Calculated properties

[PBEsol] tetragonal MnTa2 [I4/mmm]: average volume per atom = 15.2 Å³/atom
[PBEsol] triclinic SrAs2Se3S [P1]: average volume per atom = 27.2 Å³/atom
[HSE12] D019 InNi3, Ta_{In}, 1 out of 6: average DOS within approximately ±0.4 eV of the Fermi level = 0.264 states/eV per atom, degree of spin polarisation around EF = -12.08 %, largest local magnetic moment (spin contribution) = 0.910 μ_B
[HSE06] Sc5Fe [P-1]: average volume per atom = 21.8 Å³/atom
[PBEsol+DMFT] tetragonal IrNi2Co [P4/mmm]: long-time d-shell moment in the paramagnet (maximum over sites) = 0.899 μ_B, largest equal-time local magnetic moment of any d shell = 1.679 μ_B, quasiparticle mass enhancement factor m*/mb = 1.840
[r2SCAN] Hf4RuZn3 [P4/mmm]: average volume per atom = 17.4 Å³/atom
[HSE06] orthorhombic InWO4 (010) [Cmmm], slab thickness = 7.0 Å: average DOS within approximately ±0.2 eV of the Fermi level = 0.356 states/eV per atom
[HSEsol] rhombohedral Th2S2SeH2 [R-3m]: theoretical band-gap energy = 3.45 eV
[r2SCAN] orthorhombic VTiHfSi2Ge [Pmmn]: average volume per atom = 15.3 Å³/atom
[r2SCAN] hexagonal GaTi4C2As [P-6m2]: average DOS within approximately ±0.2 eV of the Fermi level = 0.535 states/eV per atom
[r²SCAN+rVV10] rhombohedral InSbGeTe4 [R3m], sheet, 2-layer-thick film (remark: doubtful): electron affinity (EA) = 5.38 eV
[PBEsol] monoclinic BaP3 [C2/m]: enthalpy of formation = -0.72 eV per atom